Calculated properties

compound & system & functional & remark & result \\
\hline
Zn0.9375Cd0.0625S0.1875Se0.8125/Hg0.125Mg0.875S on GaAs(001) & - & HSE06+SOC & - & conduction-band offset (Hg0.125Mg0.875S minus Zn0.9375Cd0.0625S0.1875Se0.8125) -0.005 eV; valence-band offset (Zn0.9375Cd0.0625S0.1875Se0.8125 minus Hg0.125Mg0.875S) 1.077 eV; calculated energy gap of Zn0.9375Cd0.0625S0.1875Se0.8125 2.344 eV; calculated energy gap of Hg0.125Mg0.875S 3.415 eV \\
Pm-3m MgPd(110) on Pnma P2O5(100) & - & r2SCAN+rVV10 & - & smallest cross-interface atomic separation 2.18 Å; interfacial dipole 0.37 eV \\
orthorhombic WP2 (010)/cubic MgSe2 (100) stack & - & r2SCAN+rVV10 with HSE06 band edges & this method failed a lab check: a barrier's change between two metals on one substrate & ΦBn 1.77 eV; ΦBp 0.89 eV \\
hexagonal LaCu2 (10-10)/cubic ScNiBi (110) interface & - & r2SCAN+rVV10 & - & smallest cross-interface atomic separation 2.33 Å; interfacial dipole 0.16 eV \\
orthorhombic LaRhO3 (100) covered by cubic ZnS (110) & - & r2SCAN+rVV10 with HSE06 band edges & - & valence-band offset (ZnS minus LaRhO3) -0.83 eV; conduction-band offset (ZnS minus LaRhO3) 0.43 eV \\
tetragonal Mo2N (100)/rhombohedral Ti2O3 (0001) interface & - & r2SCAN+rVV10 & - & W_sep 2.14 J/m^2; smallest cross-interface atomic separation 2.02 Å; contact potential difference Φ(Mo2N) − Φ(Ti2O3) 0.56 eV \\
SnSe on SnS & - & r2SCAN+rVV10 with HSE06 band edges & this method failed a lab check: barrier for holes & valence-band offset (SnS minus SnSe) -0.414 eV \\
Ge/Si(110) heterojunction with Sb on an interfacial Ge or Si site & 1.59×10¹⁴ cm⁻² & r²SCAN & - & energy of segregation from the silicon interior to the interface 0.03 eV; energy of segregation from the germanium interior to the interface 0.01 eV; impurity energy in bulk germanium relative to bulk silicon 0.02 eV \\
SiO2 (001) (P41212)/rhombohedral GaGeTe (0001) interface & - & r2SCAN+rVV10 & - & W_sep 0.51 J/m^2; smallest cross-interface atomic separation 2.48 Å; interfacial dipole 2.83 eV \\
vertical GaSe/WTeS heterostructure of monolayers & - & r2SCAN+rVV10 with HSE06 band edges & - & conduction-band offset (GaSe minus WTeS) 1.021 eV \\
TiSi2 (021) (Cmcm)/orthorhombic MoO3 (100) stack & - & r2SCAN+rVV10 with HSE06 band edges & this method failed a lab check: a barrier's change between two metals on one substrate & ΦBn 0.16 eV; ΦBp 3.05 eV \\
rhombohedral CaCO3 (21-34)/triclinic In4Sn3O12 (100) interface & - & r2SCAN+rVV10 & - & W_sep 1.48 J/m^2; smallest cross-interface atomic separation 2.18 Å; interfacial dipole -0.09 eV \\
tetragonal MgGeAs2 (100)/hexagonal CaP (10-10) interface & - & r2SCAN+rVV10 & - & W_sep 1.40 J/m^2; smallest cross-interface atomic separation 2.35 Å; interfacial dipole 1.07 eV \\
cubic ZrRu (110)/orthorhombic Si2N2O (010) interface & - & r2SCAN+rVV10 & - & smallest cross-interface atomic separation 2.22 Å; interfacial dipole -0.15 eV \\
Li (110)/TaSi2 (10−11) stack & - & r2SCAN+rVV10 & - & film–substrate separation 1.38 Å \\
I-42d MgGeAs2(110) on I-42d AgGaSe2(110), fit 3 & - & r2SCAN+rVV10 & this method missed its lab check & valence-band offset (MgGeAs2 minus AgGaSe2) 0.21 eV; conduction-band offset (MgGeAs2 minus AgGaSe2) 0.61 eV \\